{"compound": "AlN(10-10), with one NH2 on each top Al and one H on each top N", "system": "band of the antisymmetric C-H stretch of CH3 bonded to N (mixed with the C-H stretch of CH3 bonded to N; the lower in wavenumber of 2 such; 5 modes per cell) at the reacting site after the step N-H* + Hf(NMe2)4 → N-Hf(NMe2)3* + HNMe2, 0.9 nm² cell", "method": "r2SCAN+rVV10", "remark": "noisy force constants; the product may have lower forms", "Cartesian force constant of the bonded pair projected onto the bond axis [eV/Å²]": 26.4, "relative weight of the specified vibration in the band [%]": 80}